With ωB97M-V//ωB97X-D3(BJ), we obtain for the gas-phase dissociation nPrCOOH → CH3CH2CHC(O)OH + H (parent molecule: butyric acid) (remark: not checked against measurements) a BDE at 0 K of 3.95 eV.
Calculations on a freestanding (100) thin film (t = 1.35 nm) of cubic Ir (space group No. 225) (7 atomic layers thick, [001] transport direction, T = 300 K) with PBEsol + non-self-consistent spin-orbit coupling on rescaled r2SCAN geometries (remark: not checked against measurements) yield a width-normalized ballistic conductance at ΔEF = -0.2 eV of 28.5 G₀/nm, a width-normalized ballistic conductance at ΔEF = -0.1 eV of 27.0 G₀/nm, a width-normalized ballistic conductance at ΔEF = +0.1 eV of 27.5 G₀/nm and a width-normalized ballistic conductance at ΔEF = +0.2 eV of 27.6 G₀/nm.
Calculations on adsorption system of BF3 on hydroxylated TiO2(001) (anatase), 4.7 terminal OH nm^-2 (coverage 0.78 × 10¹⁴ cm⁻², molecular state) with HSE06-D3//r2SCAN+rVV10 (remark: not checked against measurements; the real surface's reconstruction is left out) yield an Ead (negative values indicate attraction to the surface) of -0.97 eV.
With DFT-r2SCAN, we obtain for a Zn atom (bonded to 4 O; 3.67 Å from the defect) at an O vacancy (charge 0; the missing O was bonded to 1 In and 2 Ga; nearest metals Ga at 1.6 Å, In at 1.7 Å, Ga at 2.5 Å, Zn at 3.0 Å and Ga at 3.5 Å) in InGaZnO4 (amorphous, low density, 5.53 g/cm³) (remark: such values missed their lab check; a learned potential made the glass) a ⁶⁷Zn quadrupole coupling C_Q (eQV_zz/h) of -14.9 MHz and an asymmetry parameter η of the electric field gradient tensor of 0.59.
Calculations on a free pair of neutral silver and iridium atoms (lowest-energy state found, classical scattering from the repulsive branch, Ir incident on Ag at rest, as a function of laboratory energy) with scalar-relativistic r2SCAN (remark: not checked against measurements) yield a nuclear stopping power per unit atomic number density at 278 eV of 678 eV Å², a nuclear stopping power per unit atomic number density at 835 eV of 1340 eV Å², a nuclear stopping power per unit atomic number density at 2782 eV of 2620 eV Å² and a nuclear stopping power per unit atomic number density at 8346 eV of 4480 eV Å².
With HSE06-D3(BJ)//r2SCAN+rVV10, we obtain for a neutral In atom on Ga's site in clean GaN(0001)-2×2 with Ga adatoms, strained by +3.0% in its plane (surface cell area 1.11 nm²) (remark: r2SCAN+rVV10 missed its lab check) a segregation energy from the fifth atomic layer to an adatom's place (negative if favourable) of -0.93 eV, a segregation energy from the fifth atomic layer to the top atomic layer (a site that bears an adatom) (negative if favourable) of -0.68 eV, a segregation energy from the fifth atomic layer to the top atomic layer (a threefold site) (negative if favourable) of -0.36 eV and a segregation energy E_seg in the third atomic layer relative to the fifth (negative if favourable) of 0.05 eV.
Calculations on an adlayer of dmpd on Ru(10-11) (0.93 nm² cell, dmpd: 2,4-dimethylpentadienyl) with rev-vdW-DF2 (remark: not checked against measurements; a forced packing, past saturation) yield an E_f per adsorbate at 3.2 nm⁻² (average, referenced to CH4(g) and H2(g)) of 5.35 eV.
With rev-vdW-DF2 with HSE06 band edges, we obtain for Ag at the In position in zinc-blende InAs (space group No. 216) (chemical potentials referenced to the elemental phases) (remark: not checked against measurements) a defect formation enthalpy with the Fermi energy at midgap of 2.27 eV and a preferred defect charge q with the electron chemical potential at mid-gap of -1 e.
With r2SCAN-D4/SMD//B3LYP-D4, we obtain for the Ge-H cleavage reaction between the HF2⁻ anion and SiGe in aqueous media (cluster model: Ge(SiH3)2(OH)-H) (3 extra explicit H2O, [etchant] = 1 M, associative alternative to the lowest pathway found) (remark: this method missed its lab check; rough, as a constrained structure stands in for a saddle; ωB97M-V's barriers for Ge and SiGe are far above those from measured etch rates) a Gibbs energy of activation at 25 °C taken as the largest increase from the reactants or any preceding minimum of 95.2 kJ mol⁻¹.
Calculations on an O vacancy with added N near the interface of amorphous Al2O3 on amorphous InGaZnO4 (2.0 Å into the amorphous Al2O3 from interface 2) with DFT-HSE06 (remark: one site in one model) yield a total spin magnetic moment (q = -1) of 0.00 μ_B, a distance from the N atom to its nearest bonded neighbor, Al, in the -1 charge state of 1.784 Å and an IAO-based partial atomic charge on N at total charge -1 of -1.16 e.
Calculations on the initial uptake of Mo(CO)6 after the inhibitor 2,2,6,6-tetramethyl-3,5-heptanedione (enol) (100 Pa; a full layer wherever it stays) on bare Mo(110) versus amorphous SiO2 with 4.1 OH per nm² (precursor at 10 Pa) with transition-state theory on rev-vdW-DF2//r2SCAN+rVV10 (no better than guessing on published processes) (remark: this method missed its lab check on sticking probabilities; first steps on ideal surfaces, not a film's selectivity; one patch of a glass that a learned potential made; the slab has a lower form; this approach missed its lab check on selectivity; uptake on Mo(110) is rough; uptake on SiO2 is rough) yield a log10[uptake rate on Mo(110) / uptake rate on SiO2] at 150 °C of 7.9, a log10[uptake rate on Mo(110) / uptake rate on SiO2] at 250 °C of 6.1 and a log10[uptake rate on Mo(110) / uptake rate on SiO2] at 350 °C of 4.9.
With ωB97M-V//ωB97X-D3(BJ), we obtain for the gas-phase oxidative addition PtCl2(CO) + N2H4 → Pt(NH2)2Cl2(CO) (remark: spin-contaminated) an Eckart transmission coefficient for the highest-energy transition state at 100 °C of 1.2, an Eckart transmission coefficient for the highest-energy transition state at 200 °C of 1.1, an Eckart transmission coefficient for the highest-energy transition state at 300 °C of 1.1 and an Eckart transmission coefficient for the highest-energy transition state at 400 °C of 1.
Calculations on tetragonal (P42/nmc) HfO2 with Sc on 6.25% of the cation sites and compensating vacancies on 1.56% of the O sites (clamped to the polar phase's (111) plane at 0% biaxial strain, in its own lowest orientation, one quasi-random Hf30Sc2O63 cell) with DFT-PBEsol (remark: not checked against measurements; the tetragonal cell is distorted, and is tetragonal only on average) yield a shortest pseudocubic lattice parameter of 5.066 Å, a bpc (apc ≤ bpc ≤ cpc) of 5.113 Å and a longest pseudocubic lattice constant of 5.131 Å.
Calculations on the reaction La-O + HF → La-F + H-O of one molecule with one La-O bond in amorphous LaAlO3 (at one 2.5 Å bond picked as typical, with the attacked La bonded to 6 O, and the leaving O to 1 Al and 3 La at angles of 94°, 98° and 141° to the bond, in the product) with r2SCAN+rVV10 (remark: a learned potential made the glass; other bonds change too; the molecule falls apart with no barrier) yield a La(attacked)–O(leaving) distance of 3.67 Å, a distance between the attacked La and the F of the molecule of 2.64 Å, an interatomic distance between the reacting molecule's F and the migrating H of 1.59 Å and a distance of the transferred hydrogen atom from the leaving oxygen atom of 0.97 Å.
Calculations on HfCl4 adsorbed on a full inhibitor layer of butylamine (bound by BuNH2 + OH* → C4H10N* + H2O; 4.2 per nm²) on a-HfO2 slab with 6.7 surface OH per nm² (1.19 nm² surface unit cell) with rev-vdW-DF2//r2SCAN+rVV10 (remark: not checked against measurements; it binds more strongly between the inhibitors; one patch of a glass that a learned potential made) yield a molecular E_ads, negative for exothermic adsorption of -0.48 eV.
With RPBE + Boltzmann transport with electron-phonon scattering, we obtain for B2 TiRu (space group No. 221) (remark: the same calculation in r2SCAN missed its lab check) an electron-phonon resistivity ρe-ph at T = 295 K of 5.78 micro-ohm cm and an EMFP at 295 K (ρλ product / phonon-limited resistivity) of 28.2 nm.
With DFT-HSE06, we obtain for Zn at the Ge position in rutile GeO2 (most stable configuration of each charge state) (remark: not checked against measurements) a formation enthalpy change ΔHf of the defect (q = -2, EF = E_VBM) at -1.5% hydrostatic volumetric strain of 191 meV, a formation enthalpy change ΔHf of the defect (q = -2, EF = E_VBM) at +1.5% hydrostatic volumetric strain of -188 meV, a formation enthalpy change of the defect in charge state -2 with -2% equibiaxial strain in the (001) plane, Fermi energy at the valence-band edge of 341 meV, a formation enthalpy change of the defect in charge state -2 with +2% equibiaxial strain in the (001) plane, Fermi energy at the valence-band edge of -284 meV, a change in defect formation energy at -1% strain under uniaxial stress along [100], charge state -2, Fermi level at the VBM of 55 meV and a change in defect formation energy at +1% strain under uniaxial stress along [100], charge state -2, Fermi level at the VBM of -33 meV.
With r2SCAN-D4//ωB97X-D3(BJ), we obtain for the gas-phase dissociative electron attachment e⁻ + Ru(EtCp)Et(CO) → Ru(EtCp)(CO)⁻ + C2H5 (remark: not checked against measurements) a thermochemical threshold at 0 K of 1.53 eV.
With DFT-r2SCAN, we obtain for Nb segregant at the Σ3 (112)[1-10] STGB in bcc Mo (solute at the most compressed Mo site of the GB, 1 atom per 0.73 nm²) (remark: this method missed its lab check) a dopant or impurity segregation energy, bulk Mo substitutional site as zero (negative if trapped) of 0.08 eV.
Calculations on a free pair of neutral chromium and selenium atoms (lowest-energy electronic solution found, vs. two non-interacting atoms) with scalar-relativistic Hartree-Fock (remark: not checked against measurements) yield a pair interaction energy at an interatomic distance of 2 Å of 0.455 eV.
Calculations on a free pair of neutral iron and germanium atoms (spin treatment: unrestricted, state: lowest found) with scalar-relativistic r2SCAN (remark: spin-contaminated, so the true ground state's may differ) yield an excess of α over β electrons at an interatomic distance of 1.1 Å of 0.00, an excess of α over β electrons at an interatomic distance of 1.8 Å of 2 and an excess of α over β electrons at an interatomic distance of 2 Å of 2.
With PBE0-D3(BJ)/SMD//B3LYP-D4, we obtain for the aqueous cleavage of the Al-N bond of [Al(OH)3-NH2]⁻ (a cluster model of AlN in an alkali) by F⁻ (3 additional explicit water molecules, 1 M etchant, pathway in which the metal first binds the incoming group) (remark: this method missed its lab check; continuum solvation is poor at so high a charge; the metal has fewer neighbors than in many solids, so may react far more easily than its film; the metal may hold too few waters; ωB97M-V's barriers on metals are below measured ones) a Gibbs energy of activation at 25 °C taken as the largest increase from the reactants or any preceding minimum of 47.8 kJ mol⁻¹ and a log10 of the per-bond transition state theory rate in s⁻¹ at 25 °C in 1 M etchant of 4.4.
With LAK on r2SCAN geometries, we obtain for GaAs (space group F-43m) doped with 3.4×10²⁰ cm⁻³ Sn occupying 1.56% of the Ga sublattice (periodic charge-neutral doping, pristine r2SCAN lattice constants, SOC not included) (remark: not checked against measurements; the sampled k-points may miss some valleys) a Fermi level position above the CBM (pristine host, same electron density, compensating jellium) of 0.479 eV.
With HSE06 on r2SCAN geometries, we obtain for an In atom (bonded to 5 O; 3.66 Å from the defect) at interstitial H (charge +1; as a hydroxyl; nearest metals Zn at 2.3 Å, Zn at 2.5 Å, In at 2.7 Å, Ga at 2.9 Å and Ga at 3.0 Å) in amorphous In-Ga-Zn-O (In:Ga:Zn = 2:2:1) (remark: such values missed their lab check, which had only other elements; a learned potential made the glass; includes a lasting rearrangement of the glass) a ¹¹⁵In quadrupole coupling C_Q (eQV_zz/h) of 347 MHz.
With DFT-r2SCAN, we obtain for Cl substitution for Mo at the (112)[1-10] symmetric tilt GB in C11b-type MoSi2 (one solute per 0.82 nm² of boundary area) (remark: not checked against measurements; the solute relaxes over 1 Å off that site) a lowest segregation energy, referenced to a substitutional site in bulk MoSi2 (negative values favour segregation) of -2.13 eV.
Calculations on a Si atom (in a molecule with no bond to the surface; bonded to O and 3 C) of intact adsorbed SiMe3(OMe) on amorphous SiO2 surface with OH at an areal density of 4.1 nm⁻² (0.69 nm⁻² coverage) with r2SCAN ΔSCF on r2SCAN+rVV10 geometries (remark: not checked against measurements; one small patch, and a learned potential made the glass; the surface is metastable, as it has a lower form) yield a core-level Si 2p3/2 binding-energy shift (relative to Si bonded to O and 3 C in gaseous SiMe3(OMe)) of -0.20 eV, an initial-state part of the Si 2p3/2 shift (relative to Si bonded to O and 3 C in gaseous SiMe3(OMe)) of 0.50 eV and a final-state (screening) part of the Si 2p3/2 shift (relative to Si bonded to O and 3 C in gaseous SiMe3(OMe)) of -0.70 eV.
With optB88-vdW//rev-vdW-DF2, we obtain for the reaction SiF2N(CH3)2* → SiFN(CH3)2* + F* on Si-terminated NiSi2(111) (remark: not checked against measurements) a ΔE_rxn (species adsorbed separately) of 0.00 eV.
With optB88-vdW//rev-vdW-DF2, we obtain for splitting of chemisorbed SiHF into adsorbed SiH and a fluorine adatom on Si-terminated C54-type TiSi2(111) (remark: the same calculation in rev-vdW-DF2 missed its lab check; the surface itself rearranges) a forward activation barrier from the adsorbed reactant of 0.80 eV.
Calculations on the gas-phase ion-pair formation e⁻ + SiCl(OMe)3 → SiCl(OMe)2⁻ + OCH3⁺ (rearranged) + e⁻ with B2GP-PLYP-D3(BJ)//ωB97X-D3(BJ) (remark: not checked against measurements) yield a thermochemical threshold at 0 K of 10.45 eV.
With scalar-relativistic r2SCAN, we obtain for an isolated neutral B–B atom pair (lowest-energy electronic solution found, vs. two non-interacting atoms) (remark: not checked against measurements) a pair interaction energy at an interatomic distance of 0.05 Å of 5357.4 eV, a pair interaction energy at an interatomic distance of 0.07 Å of 3454.7 eV, a pair interaction energy at an interatomic distance of 0.1 Å of 2106.7 eV, a pair interaction energy at an interatomic distance of 0.125 Å of 1515.1 eV, a pair interaction energy at an interatomic distance of 0.15 Å of 1137.7 eV and a pair interaction energy at an interatomic distance of 0.2 Å of 690.3 eV.
Calculations on an N atom (bonded to 2 C and Zr, and to Al of the surface; one of 3 alike) of intact adsorbed Zr(NMe2)4 on bare α-Al2O3 (0001) substrate (0.73 nm⁻² coverage) with r2SCAN+rVV10 yield a min. N-C bond distance of 1.47 Å, a largest bond length d(N–C) of 1.49 Å, an interatomic distance between bonded N and Zr atoms of 2.34 Å, a bond length between adsorbate N and surface Al of 1.90 Å and a perpendicular height above the outermost heavy atom of the adsorbate-free substrate of 2.2 Å.
Calculations on a Si atom (bonded to 1 F at 1.59 Å and 3 C at 1.84 to 1.89 Å; bonded to the added F; 0.4 Å into the 4H-SiC from the interface) at a Si dangling bond (backed by three C) with added F (charge 0; 0.3 Å into the amorphous SiO2 from the interface) in a stack of SiO2 on (1-100) 4H-SiC with DFT-HSE06 (remark: one small model of the interface) yield a net charge on Si from ground-state IAO population analysis of 1.35 e.